Q: What does r²SCAN+rVV10 give for a slab model of the monoclinic ZrO2 (011) surface (P21/c, free-standing, 8 cation layers) (uncapped, biaxial strain: +3%) (remark: not checked against measurements)?
A: The avg. bond length (cation layer no. 1 from the surface, top/bottom avg.) is 2.072 Å, the avg. bond length (cation layer no. 2 from the surface, top/bottom avg.) is 2.146 Å, the avg. bond length (cation layer no. 3 from the surface, top/bottom avg.) is 2.145 Å and the avg. bond length (cation layer no. 4 from the surface, top/bottom avg.) is 2.156 Å.

Q: What does r²SCAN+rVV10 give for a nonpolar o-phase (Pbcn) HfO2 (011) film with 7 layers of metal ions and vacuum on both sides (Miller indices referred to a 4.9 × 5.7 × 5.2 Å cell, clean surface) (remark: not checked against measurements)?
A: The avg. bond length (cation layer no. 1 from the surface, top/bottom avg.) is 2.010 Å, the avg. bond length (cation layer no. 2 from the surface, top/bottom avg.) is 2.059 Å, the avg. bond length (cation layer no. 3 from the surface, top/bottom avg.) is 2.084 Å and the avg. bond length (cation layer no. 4 from the surface, top/bottom avg.) is 2.076 Å.